AtBaH [P4/nmm, no. 129]
functional: DD-RSH-CAM with spin-orbit coupling
calculated excess of the smallest direct bandgap over the fundamental bandgap at the DD-RSH-CAM level: 0.00 eV